DFT results

Task: estimate the ωB97M-V/C-PCM//B3LYP-D4 result for Si-Si bond cleavage by aqueous OH⁻ at SiH₂-SiH₂ in the SiH₂(SiH₂)₅ ring cluster model of amorphous silicon (3 added explicit waters, c(etchant) = 1 mol/L, along the associative path) (remark: this method missed its lab check).
Answer: complexation free energy at 25 °C (reactant complex minus separated reactants) 39.7 kJ mol⁻¹, ΔG of TS1 for Si-O bond formation at 25 °C with respect to the separate reactants 43.1 kJ mol⁻¹, ΔG of the first intermediate (adduct) vs. separated reactants at 25 °C 21.7 kJ mol⁻¹, free energy of the second transition state (Si–Si bond breaking) with respect to the isolated reactants at 25 °C 46.2 kJ mol⁻¹, second-intermediate free energy referenced to the free reactants (bond broken, entering group bonded to the centre, 25 °C) 20.0 kJ mol⁻¹ and Gibbs free energy of TS3 (H transfer) relative to the separated reactants at 25 °C 27.8 kJ mol⁻¹

Task: estimate the HISS result for V(Ga) in gallium mononitride (μ_tot(q = -1) = 2 μB, μ_tot(q = -2) = 1 μB) (remark: this method missed its lab check).
Answer: double acceptor level (2-/1-) above E_v 2.26 eV and double acceptor level (2-/1-) below E_c 1.80 eV

Q: What does BEEF-vdW on rev-vdW-DF2 geometries give for an ordered monolayer of the thiol C6H6S (R-SH → RS* + ½ H2, R = phenyl) on pristine (110) facet of W (areal density 3.54 nm⁻², 1-molecule supercell) (remark: this kind of calculation missed its lab check; such changes were mostly too negative)?
A: The ΔΦ is -1.33 eV.

Q: What does ωB97M-V//ωB97X-D3(BJ) give for gaseous TaCl3(OMe)⁻ (singlet, anion of: trichloro(methoxo)tantalum) (remark: spin-contaminated)?
A: The ΔE(singlet → triplet) excluding zero-point energy is 0.24 eV.

Task: estimate the HSE06-D3(BJ)//r²SCAN+rVV10 result for the ligand transfer O* + SOCl2 → O-SOCl* + Cl*, which hands Cl to a top W atom (originally bonded to 5 O) on adsorbate-free m-WO₃(001) (1.08 nm² surface cell) (remark: not checked against measurements).
Answer: binding energy of the reactant on the surface before reaction (negative if bound) -0.90 eV and energy of reaction at the most stable site found, referenced to the separated reactants -0.69 eV

Q: What does r²SCAN+rVV10 give for a surface Ru atom (bonded to 3 H and 9 Ru, and to N of the adsorbate; 0.1 Å above the adsorbate-free surface's top heavy atom) beside intact adsorbed 1,2,4-triazole on 1 ML H(fcc)/Ru(0001) (coverage 0.99 × 10¹⁴ cm⁻²)?
A: The min. Ru-H bond distance is 1.93 Å, the d_max(Ru–H) is 1.97 Å, the length of the shortest ruthenium–ruthenium bond is 2.70 Å, the d_max(Ru–Ru) is 2.72 Å and the ruthenium–nitrogen bond distance to the adsorbate is 2.36 Å.

Q: What does LDA give for Ca-Zr co-doped wurtzite GaN with 8.33% Ca and 8.33% Zr on the cation sites ((0001)-oriented film at -2% biaxial strain, single Ga₄₀Ca₄Zr₄N₄₈ special quasirandom structure, monodomain) (remark: not checked against measurements)?
A: The elastic modulus C11 is 319 GPa, the elastic modulus C12 is 158 GPa, the elastic modulus C13 is 123 GPa, the elastic modulus C33 is 337 GPa and the elastic modulus C44 is 70 GPa.

Task: estimate the transition-state theory on HSE06-D3(BJ)//r²SCAN+rVV10 with a ωB97M-V cluster correction result for the reaction H* + H* → H2(g) (recombinative desorption) with one atom from each of two neighbouring top atoms that aren't dimerised (GeH-H and GeH-H) on H-covered Si(001)-2×1, with its top layer of Ge (2.36 nm² surface cell) (remark: r2SCAN+rVV10 missed its lab check on barriers; a lower path may exist).
Answer: log10[k(400 °C)/s⁻¹] -2.5, log10[k(600 °C)/s⁻¹] 1.4, log10[k(800 °C)/s⁻¹] 3.8 and log10[k(1000 °C)/s⁻¹] 5.5

Q: What does PBE0-D3(BJ) give for gaseous Ti(OtBu)4?
A: The shortest centre–ligand Ti–O bond length is 1.784 Å, the d_max(Ti-O), center to ligand is 1.801 Å, the q_IAO of the central Ti is 1.48 e and the Q_Bader of the central Ti is 2.32 e.

Task: estimate the transition-state theory on rev-vdW-DF2//r²SCAN+rVV10 result for the etch step (*O)3Si(OH) + HF(g) → (*O)2SiF(OH) + *OH (HF breaking the Si-O back bond, with a neighbouring group of the surface as the proton's relay) on a-SiO₂ slab carrying 1.4 free OH per nm² of surface (reacting Si initially has O nearest neighbors at 1.62, 1.63, 1.65 and 1.66 Å and loses its bond to the one at 1.63 Å, 1.45 nm² cell) (remark: r2SCAN+rVV10 missed its lab check on barriers; one patch of a glass that a learned potential made; one site of one small amorphous model; other bonds change too; the surface is metastable, as it has a lower form).
Answer: log10 of the reaction rate per free site in s⁻¹ from the gas phase at 1 Torr and 25 °C -15.7, log10 of the reaction rate per free site in s⁻¹ from the gas phase at 1 Torr and 250 °C -8.0, log10 of the reaction rate per free site in s⁻¹ from the gas phase at 1 Torr and 600 °C -3.9, log10(k/s⁻¹) for barrier crossing from the adsorbed state at 25 °C -11.3, log10(k/s⁻¹) for barrier crossing from the adsorbed state at 250 °C -1.4 and log10(k/s⁻¹) for barrier crossing from the adsorbed state at 600 °C 3.9

Task: estimate the LAK ΔSCF on r²SCAN geometries result for an O atom (neighbours Zn at 1.83 Å (which has 4 O), Zn at 1.90 Å (4 O), Zn at 1.90 Å (4 O); 3.15 Å from the defect) at an O vacancy (charge 0; the missing O was bonded to 4 Zn; nearest metals Zn at 1.4 Å, Zn at 1.9 Å, Zn at 1.9 Å, Ga at 3.3 Å and Zn at 3.5 Å) in amorphous Ga-Zn oxide (Ga:Zn = 1:5) (remark: not checked against measurements; a learned potential made the glass).
Answer: O 1s XPS binding energy shift vs. the mean over O atoms in the defect-free film -0.84 eV

Task: estimate the DD-PBE0 on HSE06 geometries result for the V(O)-V(La) associate in hexagonal lanthanum(III) oxide (charge -2, spin 1/2, on the O site with 4 La at a mean 2.39 Å, about Cs symmetry, nucleus: La with 6 O at 2.31 to 2.83 Å, with the most spin).
Answer: spin-up minus spin-down electron count in the atom's Voronoi cell 0.216 electrons

Q: What does r²SCAN with HSE06 band edges give for La(Ga) in beta-gallia (4i lattice site bonded to 6 O, mean bond length 2.00 Å, best-case growth environment, elemental-referenced chemical potentials of -4.54 eV (La) and -0.17 eV (Ga)) (remark: not converged with the cell's size; not checked against measurements)?
A: The charge-state 0 formation energy (E_F at the VB maximum) is 2.47 eV and the formation energy for E_F in the middle of the band gap is 2.47 eV.

Task: estimate the LAK on r²SCAN geometries result for an O atom (bonded to 2 In and 2 Zn; 2.86 Å from the defect) at an O vacancy holding one H (charge -1; as H on metal; the missing O was bonded to 2 In, 1 Ga and 1 Zn; nearest metals In at 1.3 Å, In at 2.1 Å, Ga at 2.3 Å, Zn at 2.7 Å and Ga at 3.4 Å) in amorphous InGaZnO₄ generated with a cooling rate of 3 K/ps (remark: such values missed their lab check; a learned potential made the glass; metals trap two of the electrons, and in HSE06 such forms are almost never as stable as charge +1).
Answer: ¹⁷O QCC (C_Q) 2.86 MHz

Task: estimate the rev-vdW-DF2 result for RhH(PF₃)₄ on Al/Rh-terminated RhAl(110) (remark: this method missed its lab check on binding energies).
Answer: ΔG of adsorption at 200 °C and a pressure of 10 Pa, harmonic adsorbate model 0.80 eV, ΔG of adsorption at 300 °C and a pressure of 10 Pa, harmonic adsorbate model 1.08 eV and ΔG of adsorption at 400 °C and a pressure of 10 Pa, harmonic adsorbate model 1.35 eV

Q: What does scalar-relativistic MP2 give for a neutral Br atom interacting with a neutral Xe atom in vacuum (energy: CM frame, scattering: classical, potential: repulsive part, state: lowest found) (remark: not checked against measurements)?
A: The transport cross section at 100 eV is 5.58 Å² and the transport cross section at 300 eV is 3.39 Å².

Task: estimate the r²SCAN+rVV10 result for an m-HfO₂ (1̄11) slab in vacuum (P21/c, 2 cation layers) (no adsorbates) (remark: the same calculation in HSE06 missed its lab check; the k-mesh can miss a band edge).
Answer: depth of the bulk valence band maximum below the average of the two surface vacuum levels 7.09 eV

Q: What does r²SCAN on HSE06 geometries give for interstitial C next to interstitial C in C (space group Fd-3m) (charge +1, spin 1/2, about C2h symmetry, nucleus: C with 4 C at 1.33 to 1.54 Å, 1.33 Å from the atom with the most spin, mean of 4 alike)?
A: The spin-up minus spin-down electron count in the atom's Voronoi cell is 0.006 electrons.

Task: estimate the HSE06 (relaxed in HSE06) result for F on O's site in amorphous In-Zn oxide (In:Zn = 1:1) (at an O site originally bonded to Zn at 1.95 Å, In at 2.05 Å, In at 2.11 Å, Fermi level at the conduction band minimum, against ½F2 and ½O2) (remark: a learned potential made the glass; not checked against measurements; one site in one model).
Answer: energy of formation for charge state +1 -1.29 eV

Task: estimate the harmonic transition-state theory on optB88-vdW//rev-vdW-DF2 result for the reaction of adsorbed MoNF₂ with adsorbed H to produce adsorbed MoNF and HF on the Mo/N-terminated (001) surface of β-Mo₂N (remark: the same calculation in rev-vdW-DF2 missed its lab check on barriers).
Answer: log10(k_f/s⁻¹) at 200 °C, per site at unit coverages -5.2, log10(k_f/s⁻¹) at 300 °C, per site at unit coverages -1.9, log10(k_f/s⁻¹) at 400 °C, per site at unit coverages 0.5 and log10 of the backward rate constant in site⁻¹ s⁻¹ at 300 °C and unit coverages 10.2

Task: estimate the scalar-relativistic Hartree-Fock result for an isolated pair of neutral Mg and Tl atoms (lowest electronic state found, relative to the separate atoms) (remark: not checked against measurements; lacks spin-orbit coupling, which matters here).
Answer: interaction energy at a separation of 0.9 Å 201.0 eV, interaction energy at a separation of 1 Å 129.7 eV, interaction energy at a separation of 1.1 Å 83.98 eV, interaction energy at a separation of 1.2 Å 55.39 eV, interaction energy at a separation of 1.3 Å 37.32 eV and interaction energy at a separation of 1.4 Å 25.67 eV

Q: What does r²SCAN+rVV10//rev-vdW-DF2 give for the reaction CHNH* → HCN* + H* on Al/Ir-terminated IrAl(110) (remark: the same calculation in rev-vdW-DF2 missed its lab check)?
A: The activation energy (E_a) relative to the adsorbed reactant state is 1.55 eV.

Task: estimate the r²SCAN ΔSCF on r²SCAN+rVV10 geometries result for an F atom (bonded to Si, and to Si of the surface) of intact adsorbed SiMe3F on bare Si(100) p(2×2) surface with tilted dimers (coverage 0.85 × 10¹⁴ cm⁻²) (remark: not checked against measurements; at best metastable, as a reacted form is lower).
Answer: core-level F 1s binding-energy shift (relative to F bonded to Si in gaseous SiMe3F) 0.64 eV, initial-state part of the F 1s shift (relative to F bonded to Si in gaseous SiMe3F) 3.13 eV and final-state (screening) part of the F 1s shift (relative to F bonded to Si in gaseous SiMe3F) -2.49 eV

Q: What does r²SCAN ΔSCF give for a Zn atom (neighbours O at 1.92, 1.99 and 2.00 Å; nearest metal Zn at 2.80 Å; 3.41 Å from the defect) at an O vacancy (charge +2; the missing O was bonded to 2 In, 1 Ga and 1 Zn; nearest metals In at 2.2 Å, Ga at 2.3 Å, In at 2.3 Å, Zn at 2.9 Å and Zn at 3.4 Å) in amorphous phase of In-Ga-Zn-O with 2:1:3 cation stoichiometry (remark: not checked against measurements; a learned potential made the glass; includes a lasting rearrangement of the glass; without the cell's charged background, about 0.2 eV higher per unit of positive charge)?
A: The Zn 2p XPS binding energy shift vs. the mean over Zn atoms in the defect-free film is 0.70 eV.

Q: What does LAK on r²SCAN geometries give for In₂O₃:Hf (Ia-3, [Hf] = 9.5×10²⁰ cm⁻³, 3.12% of In sites) (neutral dopants periodically arranged on sites of symmetry 2 with 6-fold oxygen coordination, undoped lattice constants from r2SCAN, SOC omitted) (remark: the same calculation in HSE06 missed its lab check; another form is close in energy, and other methods may prefer it)?
A: The calculated Δ(E_C − E_V) on doping for the host-like band edges is 0.084 eV.

Q: What does non-spin-polarized r²SCAN+rVV10//rev-vdW-DF2 give for the reaction CCHCHCHCC* → CCHCHCHC* + C* on Al3Sc(111) (remark: the same calculation in rev-vdW-DF2 missed its lab check; these minima needn't be the lowest)?
A: The forward energy barrier measured from the nearest reactant-side minimum along the reaction path is 0.675 eV and the reverse activation barrier from the local minimum immediately after the transition state is 0.378 eV.

Q: What does HSE06 on r²SCAN geometries give for an O atom (bonded to 1 Ga and 3 Zn; 3.24 Å from the defect) at an O vacancy (charge 0; the missing O was bonded to 1 In, 1 Ga and 2 Zn; nearest metals Ga at 1.6 Å, Zn at 1.7 Å, In at 2.4 Å, Zn at 2.6 Å and Zn at 3.3 Å) in amorphous phase of In-Ga-Zn-O with 1:1:4 cation stoichiometry (remark: such values missed their lab check; a learned potential made the glass)?
A: The ¹⁷O QCC (C_Q) is -2.46 MHz.

Q: What does PBEsol (partly with r²SCAN force constants) + T-matrix and Boltzmann transport give for Au(In) in bixbyite indium sesquioxide (space group Ia3̄, no. 206) (indium site of S₆ point symmetry, charge q = +2, scattering from mobile carriers omitted, [defect] = 1 × 10²⁶ m⁻³) (remark: the same calculation in r2SCAN missed its lab check on dopants that give free carriers; the defect's scattering is probably a little low)?
A: The mean defect-induced phonon scattering rate at 0.5 THz is 0.052 ns⁻¹, the mean defect-induced phonon scattering rate at 1 THz is 0.73 ns⁻¹, the mean defect-induced phonon scattering rate at 1.5 THz is 3.3 ns⁻¹, the mean defect-induced phonon scattering rate at 2 THz is 11 ns⁻¹, the mean defect-induced phonon scattering rate at 3 THz is 34 ns⁻¹ and the mean defect-induced phonon scattering rate at 4 THz is 46 ns⁻¹.

Q: What does TASK give for oxygen vacancy with 2 incorporated hydrogen atoms near the interface of amorphous Al₂O₃ on amorphous InGaZnO₄ (distance from interface 2 into the amorphous InGaZnO₄: 6.6 Å) (remark: one site in one model; the glass itself may hold the carrier; the passivant doesn't stay bonded at the defect; a nearby site is lower; a lower state of another sort isn't counted; includes a wider rearrangement of the stack; an unsure charge correction; the same calculation in HSE06 missed its lab check)?
A: The ε(+4/+2) − E_VBM, a-InGaZnO₄ is 1.71 eV.

Task: estimate the LDA on r²SCAN+rVV10 geometries result for an unsupported (001) nanosheet comprising 4 cationic layers of orthorhombic Pca21-ZrO₂ (polar axis [001], no adsorbates, faces labeled by the initial (as-cut) polarization direction) (remark: not checked against measurements; the film left that phase as it relaxed, and what it became depends on the search).
Answer: slab energy in excess of the bulk crystal divided by the total area of both surfaces 1.719 J m⁻², energy with respect to the bulk monoclinic (P21/c) phase 756.0 meV per cation and difference in vacuum energy level, positively poled face minus negatively poled face 0.00 eV

Task: estimate the r²SCAN-D4/SMD//B3LYP-D4 result for the aqueous cleavage of the Ge-O bond of Ge(OH)3-OH by H3PO4 (3 further explicit waters, etchant at 1 mol/L, an alternative to the lowest path found, associative path) (remark: this method missed its lab check).
Answer: Δ‡G at 25 °C (greatest increase from the reactants or any preceding local minimum) 33.9 kJ mol⁻¹

Task: estimate the LDA result for Ca-doped m-HfO₂ (P21/c), 3.12 cat% Ca, with 1.56% compensating O vacancies (lattice-matched to the polar phase's (001) plane under +3% biaxial strain, own minimum-energy orientation, cation disorder from a single Hf₃₁CaO₆₃ SQS) (remark: not checked against measurements).
Answer: shortest lattice parameter of the pseudocubic cell 5.043 Å, median of the three pseudocubic lattice parameters 5.130 Å and longest pseudocubic lattice constant 5.341 Å